formula; symmetry; case; functional; remark; result
KBSiS4; I-4; -; r²SCAN; doubtful; hole conductivity effective mass (directional harmonic mean) 1.350 m₀
RhPd5; P4/mmm; -3% biaxial strain in the (100) plane, other dimensions held; r²SCAN; -; "density of states within about 0.2 eV of the Fermi energy 1.768 states/eV per atom; ΔE vs. the undeformed cell 40.12 meV per atom; average in-plane stress (tensile positive) -15.93 GPa"
Nb5Ag; Cmmm; +1.5% uniaxial strain along [100]; r²SCAN; -; "density of states within about 0.2 eV of the Fermi energy 0.927 states/eV per atom; ΔE vs. the undeformed cell 1.823 meV per atom; uniaxial stress (tension positive) 1.986 GPa"
Mg3AlB8; P6/mmm; -; r²SCAN; -; "elastic constant C33 338.0 GPa; elastic constant C44 67.64 GPa; ν_VRH 0.178; longitudinal wave velocity of the polycrystalline aggregate 11.13 km/s; transverse sound velocity vt of the polycrystalline aggregate 6.963 km/s; ΘD (elastic) 1090 K"